When the point defect Zn_{Cu} (next to 2 Co, 6 Cu and 4 Ni) in CoNiCu₂ (P2/m, monoclinic) (25% Zn doping) is calculated with GGA-PBEsol, the lattice parameter a is 4.333 Å, the b lattice parameter is 2.463 Å, the c is 4.375 Å, the average distance from the dopant site to its 12 nearest neighbors is 2.494 Å and the volume change per atom is 1.373 %.
When SrMgZn (P4/nmm, tetragonal) is calculated with GGA-PBEsol, the elastic stiffness constant C33 is 41.15 GPa, the elastic stiffness constant C44 is 20.75 GPa, the Poisson's ratio (Voigt–Reuss–Hill average) is 0.279, the longitudinal sound velocity vl (polycrystalline) is 3.803 km s⁻¹, the transverse sound velocity vt of the polycrystalline aggregate is 2.106 km s⁻¹ and the Debye temperature derived from elastic moduli is 232.2 K.
We ran r²SCAN+D3(BJ) on BiSbSSe₂ (Pm, monoclinic) and found that its average distance from Sb to its 6 nearest neighbors is 2.868 Å and its average distance from Bi to its 6 nearest neighbors is 2.919 Å.
When the neutral point defect v_{Ta} in NaBa₃Ta₂O₉ (P3̄m1, trigonal) (vs. pure elements, 45 atoms/cell) is calculated with r²SCAN, the formation enthalpy is 16.59 eV.